Calculated properties

When an isolated pair of neutral Ca and Sr atoms (lowest electronic state found, relative to the separate atoms) is calculated with scalar-relativistic PBE0 (remark: not checked against measurements), the potential energy of interaction with the atoms 1.2 Å apart is 68.08 eV, the potential energy of interaction with the atoms 1.3 Å apart is 48.16 eV, the potential energy of interaction with the atoms 1.4 Å apart is 34.51 eV, the potential energy of interaction with the atoms 1.5 Å apart is 24.87 eV, the potential energy of interaction with the atoms 1.6 Å apart is 18.11 eV and the potential energy of interaction with the atoms 1.8 Å apart is 9.933 eV.
When an isolated pair of neutral H and Ba atoms (lowest electronic state found, relative to the separate atoms) is calculated with scalar-relativistic r2SCAN (remark: not checked against measurements), the potential energy of interaction with the atoms 1.2 Å apart is 6.014 eV, the potential energy of interaction with the atoms 1.3 Å apart is 3.446 eV, the potential energy of interaction with the atoms 1.4 Å apart is 1.625 eV, the potential energy of interaction with the atoms 1.5 Å apart is 0.315 eV, the potential energy of interaction with the atoms 1.6 Å apart is -0.633 eV and the potential energy of interaction with the atoms 1.8 Å apart is -1.795 eV.
When an isolated system of one neutral zirconium atom and one neutral lead atom (lowest state found, referenced to the free atoms) is calculated with scalar-relativistic PBE0 (remark: not checked against measurements; lacks spin-orbit coupling, which matters here), the potential energy of interaction with the atoms 1.1 Å apart is 188.4 eV, the potential energy of interaction with the atoms 1.2 Å apart is 125.7 eV, the potential energy of interaction with the atoms 1.3 Å apart is 84.89 eV, the potential energy of interaction with the atoms 1.4 Å apart is 57.68 eV, the potential energy of interaction with the atoms 1.5 Å apart is 39.14 eV and the potential energy of interaction with the atoms 1.6 Å apart is 26.13 eV.
We ran scalar-relativistic PBE0 on an isolated system of one neutral beryllium atom and one neutral mercury atom (lowest state found, referenced to the free atoms) (remark: not checked against measurements) and found that its potential energy of interaction with the atoms 1.6 Å apart is 4.586 eV, its potential energy of interaction with the atoms 1.8 Å apart is 2.059 eV, its potential energy of interaction with the atoms 2 Å apart is 0.848 eV, its potential energy of interaction with the atoms 2.2 Å apart is 0.284 eV, its potential energy of interaction with the atoms 2.4 Å apart is 0.034 eV and its potential energy of interaction with the atoms 2.6 Å apart is -0.066 eV.
We ran scalar-relativistic LDA on an isolated system of one neutral manganese atom and one neutral rubidium atom (lowest state found, referenced to the free atoms) (remark: not checked against measurements) and found that its potential energy of interaction with the atoms 0.25 Å apart is 9564.4 eV, its potential energy of interaction with the atoms 0.3 Å apart is 6316.7 eV, its potential energy of interaction with the atoms 0.35 Å apart is 4253.9 eV, its potential energy of interaction with the atoms 0.4 Å apart is 2910.1 eV, its potential energy of interaction with the atoms 0.45 Å apart is 2069.3 eV and its potential energy of interaction with the atoms 0.5 Å apart is 1519.2 eV.
When an isolated system of one neutral neon atom and one neutral thallium atom (lowest state found, referenced to the free atoms) is calculated with scalar-relativistic Hartree-Fock (remark: not checked against measurements), the potential energy of interaction with the atoms 0.6 Å apart is 701.5 eV, the potential energy of interaction with the atoms 0.7 Å apart is 414.4 eV and the potential energy of interaction with the atoms 0.8 Å apart is 256.0 eV.
When an isolated system of one neutral manganese atom and one neutral bromine atom (lowest state found, referenced to the free atoms) is calculated with scalar-relativistic CCSD(T) (remark: not checked against measurements), the potential energy of interaction with the atoms 0.4 Å apart is 2782.5 eV, the potential energy of interaction with the atoms 0.45 Å apart is 1952.0 eV, the potential energy of interaction with the atoms 0.5 Å apart is 1418.0 eV, the potential energy of interaction with the atoms 0.6 Å apart is 808.8 eV, the potential energy of interaction with the atoms 0.7 Å apart is 484.7 eV and the potential energy of interaction with the atoms 0.8 Å apart is 294.5 eV.
We ran scalar-relativistic MP2 on an isolated system of two neutral helium atoms (lowest state found, referenced to the free atoms) (remark: the same calculation in r2SCAN missed its lab check on noble gases' repulsion below 80 eV) and found that its potential energy of interaction with the atoms 1.3 Å apart is 1.154 eV, its potential energy of interaction with the atoms 1.4 Å apart is 0.754 eV, its potential energy of interaction with the atoms 1.5 Å apart is 0.490 eV, its potential energy of interaction with the atoms 1.6 Å apart is 0.316 eV, its potential energy of interaction with the atoms 1.8 Å apart is 0.128 eV and its potential energy of interaction with the atoms 2 Å apart is 0.050 eV.
We ran scalar-relativistic LDA on an isolated system of one neutral sulfur atom and one neutral indium atom (lowest state found, referenced to the free atoms) (remark: not checked against measurements) and found that its potential energy of interaction with the atoms 0.7 Å apart is 503.4 eV, its potential energy of interaction with the atoms 0.8 Å apart is 299.8 eV, its potential energy of interaction with the atoms 0.9 Å apart is 182.5 eV, its potential energy of interaction with the atoms 1 Å apart is 114.7 eV, its potential energy of interaction with the atoms 1.1 Å apart is 73.79 eV and its potential energy of interaction with the atoms 1.2 Å apart is 47.82 eV.
We ran scalar-relativistic r2SCAN on an isolated system of one neutral manganese atom and one neutral xenon atom (lowest state found, referenced to the free atoms) (remark: not checked against measurements) and found that its potential energy of interaction with the atoms 2.2 Å apart is 2.234 eV, its potential energy of interaction with the atoms 2.4 Å apart is 1.284 eV, its potential energy of interaction with the atoms 2.6 Å apart is 0.787 eV, its potential energy of interaction with the atoms 2.8 Å apart is 0.500 eV, its potential energy of interaction with the atoms 3 Å apart is 0.321 eV and its potential energy of interaction with the atoms 3.25 Å apart is 0.183 eV.
When an isolated system of one neutral sodium atom and one neutral aluminum atom (lowest state found, referenced to the free atoms) is calculated with scalar-relativistic ωB97M-V (remark: not checked against measurements), the potential energy of interaction with the atoms 0.35 Å apart is 963.1 eV, the potential energy of interaction with the atoms 0.4 Å apart is 690.3 eV, the potential energy of interaction with the atoms 0.45 Å apart is 514.3 eV, the potential energy of interaction with the atoms 0.5 Å apart is 397.9 eV, the potential energy of interaction with the atoms 0.6 Å apart is 261.4 eV and the potential energy of interaction with the atoms 0.7 Å apart is 157.9 eV.
We ran scalar-relativistic ωB97M-V on an isolated system of one neutral boron atom and one neutral bismuth atom (lowest state found, referenced to the free atoms) (remark: not checked against measurements) and found that its potential energy of interaction with the atoms 0.2 Å apart is 6617.4 eV, its potential energy of interaction with the atoms 0.25 Å apart is 4133.3 eV, its potential energy of interaction with the atoms 0.3 Å apart is 2729.4 eV, its potential energy of interaction with the atoms 0.35 Å apart is 1860.4 eV, its potential energy of interaction with the atoms 0.4 Å apart is 1311.6 eV and its potential energy of interaction with the atoms 0.45 Å apart is 954.0 eV.
When an isolated system of one neutral scandium atom and one neutral gold atom (lowest state found, referenced to the free atoms) is calculated with scalar-relativistic PBE0 (remark: not checked against measurements), the potential energy of interaction with the atoms 1.3 Å apart is 39.56 eV, the potential energy of interaction with the atoms 1.4 Å apart is 25.24 eV, the potential energy of interaction with the atoms 1.5 Å apart is 15.82 eV, the potential energy of interaction with the atoms 1.6 Å apart is 9.686 eV, the potential energy of interaction with the atoms 1.8 Å apart is 2.624 eV and the potential energy of interaction with the atoms 2 Å apart is -0.597 eV.
We ran scalar-relativistic Hartree-Fock on an isolated system of one neutral osmium atom and one neutral gold atom (lowest state found, referenced to the free atoms) (remark: not checked against measurements; lacks spin-orbit coupling, which matters here) and found that its potential energy of interaction with the atoms 2 Å apart is 3.560 eV, its potential energy of interaction with the atoms 2.2 Å apart is 0.728 eV and its potential energy of interaction with the atoms 2.4 Å apart is -0.418 eV.
We ran scalar-relativistic PBE0 on an isolated system of one neutral phosphorus atom and one neutral bromine atom (lowest state found, referenced to the free atoms) (remark: not checked against measurements) and found that its potential energy of interaction with the atoms 0.5 Å apart is 1067.6 eV, its potential energy of interaction with the atoms 0.6 Å apart is 597.8 eV, its potential energy of interaction with the atoms 0.7 Å apart is 353.8 eV, its potential energy of interaction with the atoms 0.8 Å apart is 224.0 eV, its potential energy of interaction with the atoms 0.9 Å apart is 148.2 eV and its potential energy of interaction with the atoms 1 Å apart is 99.53 eV.
We ran scalar-relativistic CCSD(T) on an isolated system of one neutral scandium atom and one neutral lutetium atom (lowest state found, referenced to the free atoms) (remark: not checked against measurements; less sure, as one determinant describes the pair poorly) and found that its potential energy of interaction with the atoms 2.4 Å apart is -0.081 eV.